[r2SCAN+rVV10] hydroxylated anatase TiO₂(001), OH_t density = 4.7 nm⁻² (t = terminal), reaction OH* + H2O2 → OOH* + H2O (surface group's replacement), 1.28 nm² simulation cell: length of the newly formed Ti-O bond in the product = 1.87 Å